compound; space group; system; theory; remark; result
m-zirconia; -; Re atom occupying a Zr lattice site, total magnetic moment 1 μB for q = -4 and 0 μB for q = -5; HISS; "one charge is never the lowest (negative U); an unsure charge correction; such values missed their lab check"; "energy released on relaxing charge state -4 from the equilibrium geometry of charge state -5 to its own 0.84 eV; Huang–Rhys factor S for relaxation in charge state -4 from the geometry of charge state -5 19; effective vibrational energy ħΩ of the charge -4 state along the -4/-5 configuration coordinate 35 meV; energy released on relaxing charge state -5 from the equilibrium geometry of charge state -4 to its own 0.79 eV; Huang–Rhys factor S for relaxation in charge state -5 from the geometry of charge state -4 18; effective vibrational energy ħΩ of the charge -5 state along the -4/-5 configuration coordinate 35 meV"
SiO2 glass of ordinary density modelled by the bond-switching method; -; one H2 molecule, transition-state structure in the ring of 9 Si and 9 O forming one cell's limiting constriction, whose centre lies 2.13 Å from the nearest atom of the undistorted network, shortest contact 2.24 Å from guest H to host O; r2SCAN+rVV10; the glass is a bond-switching model; "ω_harm of the guest (highest mode, fixed host) 4470 cm-1; 2nd largest harmonic wavenumber of the guest species with the host immobilized 740 cm-1; harmonic wavenumber ν̃ of the 3rd highest guest mode in a rigid glass matrix 400 cm-1; 4th highest harmonic frequency of the guest (host atoms fixed) 310 cm-1; 5th highest harmonic frequency of the guest (host atoms fixed) 190 cm-1"
2H-molybdenum disulfide; P6_3/mmc, No. 194; Mo-site vacancy, total magnetic moment 1 μB for q = -1 and 0 μB for q = -2; HISS; "the spin is unsure; an unsure charge correction; such values missed their lab check"; "energy released on relaxing charge state -1 from the equilibrium geometry of charge state -2 to its own 0.03 eV; Huang–Rhys factor S for relaxation in charge state -1 from the geometry of charge state -2 0.99; effective vibrational energy ħΩ of the charge -1 state along the -1/-2 configuration coordinate 27 meV; energy released on relaxing charge state -2 from the equilibrium geometry of charge state -1 to its own 0.02 eV; Huang–Rhys factor S for relaxation in charge state -2 from the geometry of charge state -1 0.90; effective vibrational energy ħΩ of the charge -2 state along the -1/-2 configuration coordinate 25 meV"
InGaZnO4 in a low-density amorphous state at 5.24 g/cm³; -; "O atom (bonded to 2 In and 1 Ga; 3.69 Å from the defect) at an O vacancy holding one H (charge -1; as H on metal; the missing O was bonded to 2 Ga and 1 Zn; nearest metals Ga at 1.4 Å, Ga at 1.4 Å, Zn at 1.9 Å, Ga at 3.8 Å and In at 3.8 Å)"; HSE06 on r2SCAN geometries; "such values missed their lab check; a learned potential made the glass; metals trap two of the electrons, and in HSE06 such forms are almost never as stable as charge +1"; oxygen-17 quadrupolar coupling C_Q 5.52 MHz